Calculated properties

At the PBEsol level, the band of the bend of SiH bonded to three Si (4 modes per cell) at the reacting site after the step Ga(CH3)3(g) → Ga(CH3)2* + CH3* (at two bonded surface atoms (bare Si and bare Si)) on otherwise hydrogen-covered silicon (110) face (1.3 nm² per periodic cell) (remark: not checked against measurements; the product may have lower forms) shows an IR band intensity per simulation cell (electric field along the surface normal) of 2.5 km/mol.
At the PBEsol level, the band of the umbrella of CH3 bonded to C (mixed with the wag of CH2 bonded to C and N; 2 modes per cell) at the reacting site after the step O-H* + SiMe3(NEt2) → O-SiMe2(NEt2)* + CH4 on OH-terminated amorphous SiO2 (4.1 OH nm⁻²) (1.5 nm² per periodic cell) (remark: not checked against measurements; one small patch, and a learned potential made the glass; the product may have lower forms) shows an IR band intensity per simulation cell (electric field along the surface normal) of 8.0 km/mol.
According to rev-vdW-DF2, the band of the antisymmetric C-H stretch of CH3 bonded to Sn (6 modes per cell) at the reacting site before the step O-SnMe3* + H2O → O-SnMe2(OH)* + CH4 (earlier: SnMe4 binds at O-H and loses Me as CH4) on OH-terminated amorphous InGaZnO4 (6.9 OH nm⁻²) (1.2 nm² per periodic cell) (remark: not checked against measurements; one small patch, and a learned potential made the glass) has an IR band intensity per simulation cell (electric field along the surface normal) of 6.1 km/mol.
According to rev-vdW-DF2, the band of the skeletal bend at C bonded to three C and Pt (the higher in wavenumber of 2 such; 2 modes per cell) at the reacting site after the step Pt(MeCp)Me3 → C9H15Pt* + H* (Pt(MeCp)Me3 dissociates at a C-H bond of the ring's methyl) on Ir(111), with a quarter layer of O in fcc hollows (2×2) (1.0 nm² cell) (remark: not checked against measurements; the product may have lower forms) has an IR band intensity per simulation cell (electric field along the surface normal) of 4.6 km/mol.
At the PBEsol level, the band of the C-F stretch of CF bonded to C and two F (one mode per cell) at the reacting site after the step OH* + CF3COOH → O2CCF3* + H2O on hydroxylated monoclinic HfO2(-111) slab carrying 2.3 bridging and 2.3 terminal OH groups per square nanometer (1.3 nm² per periodic cell) (remark: not checked against measurements; the product may have lower forms) shows an IR band intensity per simulation cell (electric field along the surface normal) of 100 km/mol.
At the r²SCAN+rVV10 level, the band of the wag of NH2 bonded to two Ru (2 modes per cell) at the reacting site after the step N2H4 → NH2* + NH2* (N2H4 dissociates at its N-N bond) on bare (0001)-oriented Ru (1.0 nm² per periodic cell) (remark: not checked against measurements; the product may have lower forms) shows an IR band intensity per simulation cell (electric field along the surface normal) of 0.0 km/mol.
At the PBEsol level, the band of the C-C stretch of CH bonded to two C and Ru (the lower in wavenumber of 2 such; one mode per cell) at the reacting site after the step N-H* + RuCp2 → N-Ru(C5H5)* + CpH on β-Si3N4(0001) with 6.0 NH2 and 6.0 NH per nm² (1.5 nm² cell) (remark: not checked against measurements; the product may have lower forms; rough, from few k-points) shows a per-cell infrared absorption intensity summed over x and y in the surface plane of 6.1 km/mol.